Computed values

Ge(100)-(2×1):H,SH with one of each on every dimer and all SH along the same edge of the row, surface Ge atom (bonded to S and 3 Ge; 2.1 Å below the surface's top heavy atom; one of 4 alike) by r2SCAN ΔSCF on r2SCAN+rVV10 geometries (remark: its lab check passed, but had no case like this; a 3p hole stands in for the 3d one) => core-level Ge 3d5/2 binding energy (from the vacuum level, calibrated to one measured line) 34.52 eV, core-level Ge 3d5/2 binding-energy shift (relative to the substrate's own line) 0.36 eV, initial-state part of the Ge 3d5/2 shift (relative to the substrate's own line) 0.20 eV, final-state (screening) part of the Ge 3d5/2 shift (relative to the substrate's own line) 0.16 eV